Simulation summary

## TmHO [R$\bar{3}$m]
r2SCAN meta-GGA results
formation energy from the elements: -2.6 eV atom⁻¹

## (1 0 0) perovskite-type YRh$_3$B surface [Pm$\bar{3}$m]
r2SCAN+rVV10 results
γ$_{surf}$: 2.5 J/m^2